diamond cubic Si (space group Fd-3m), C on Si's site next to Te on Si's site, charge +1, spin 1/2, about C3v symmetry, nucleus: Si with 4 Si at 2.35 to 2.36 Å, 8.29 Å from the atom with the most spin, mean of 3 alike | DD-PBE0 on HSE06 geometries (remark: sensitive to the k-mesh; the isotropic part lacks core polarization) | isotropic ²⁹Si hyperfine coupling a -5.23 MHz | axial ²⁹Si hyperfine coupling b (A∥ = a + 2b) -0.37 MHz
4H-silicon carbide (space group P63mc, #186), C antisite on the Si site next to vanadium incorporated on the Si sublattice, 4H polytype, charge 0, spin 1/2, on the quasi-cubic site of Si and the quasi-cubic site of Si, about C1 symmetry, nucleus: Si with 4 C at 1.87 to 1.89 Å, 3.14 Å from the atom with the most spin | hybrid DFT (HSE06) (remark: the isotropic part lacks core polarization) | isotropic ²⁹Si hyperfine coupling a -29.2 MHz | axial ²⁹Si hyperfine coupling b (A∥ = a + 2b) -2.19 MHz
zinc-blende SiGe (space group F-43m), interstitial F next to interstitial O, an ordered alloy, charge 0, spin 1/2, about Cs symmetry, nucleus: Si with 4 Ge at 2.39 to 2.40 Å, 5.95 Å from the atom with the most spin | DD-PBE0 on HSE06 geometries (remark: this charge is never the stable one; sensitive to the k-mesh; the isotropic part lacks core polarization) | isotropic ²⁹Si hyperfine coupling a -16.5 MHz | axial ²⁹Si hyperfine coupling b (A∥ = a + 2b) -2.27 MHz
hafnon (hafnium orthosilicate), (B_Si–H_i) defect complex, charge -1, spin 1/2, about C1 symmetry, nucleus: Si with 4 O at 1.65 to 1.69 Å, 2.49 Å from the atom with the most spin | DD-PBE0 on HSE06 geometries (remark: this charge is never the stable one; the isotropic part lacks core polarization) | isotropic ²⁹Si hyperfine coupling a -103 MHz | axial ²⁹Si hyperfine coupling b (A∥ = a + 2b) -15.7 MHz
beta-Si3N4 (space group P63/m), Pd on Si's site, charge 0, spin 1, about C1 symmetry, nucleus: Si with 4 N at 1.68 to 1.74 Å, 3.07 Å from the atom with the most spin | hybrid DFT (HSE06) (remark: the ground state is unsure; the isotropic part lacks core polarization) | isotropic ²⁹Si hyperfine coupling a 2.62 MHz | axial ²⁹Si hyperfine coupling b (A∥ = a + 2b) -0.54 MHz
quartz (silicon dioxide) (space group P3221, #154), (Sn_Si–Cu_i) defect complex, charge +2, spin 1/2, about C1 symmetry, nucleus: Si with 4 O at 1.57 to 1.68 Å, 2.75 Å from the atom with the most spin | DD-PBE0 on HSE06 geometries (remark: the isotropic part lacks core polarization) | isotropic ²⁹Si hyperfine coupling a 2.73 MHz | axial ²⁹Si hyperfine coupling b (A∥ = a + 2b) -0.58 MHz